DFT (r2SCAN) predicts that an In atom (bonded to 6 O; to 5 O without the defect; 2.53 Å from the defect) at interstitial H (charge +1; as a hydroxyl; nearest metals Zn at 2.3 Å, In at 2.5 Å, Zn at 2.6 Å, Ga at 2.6 Å and Zn at 2.8 Å) in amorphous-phase InGaZnO$_4$ (remark: not checked against measurements; a learned potential made the glass; without the cell's charged background, about 0.2 eV higher per unit of positive charge; with the core hole its sign may differ) has an In 1s binding energy shift without final-state effects, relative to the In average in the defect-free film of 0.86 eV and an initial-state contribution to the In 1s binding energy shift, referenced to the same atom with no defect present of 0.04 eV.